DFT results

- Ba2MgH2O2 (I4/mmm): hybrid DFT (HSE06) calculated energy gap 4.32 eV